Simulation summary

Within PBEsol at r2SCAN's lattice, a Be–vacancy defect pair (BeGa–VO) in monoclinic gallium oxide (charge +1, at a 4-fold site of Ga and a 3-fold site of O, Cs symmetry) is found to have a mean separation of the defect's beryllium atom from 3 neighbouring oxygen atoms of 1.573 angstrom.